{"compound": "ordered InGa₀.₅Al₀.₅S₃", "space_group": "P-6m2, No. 187", "method": "PBEsol+D3(BJ)-ATM", "Debye temperature from elastic wave velocities [K]": 327.3}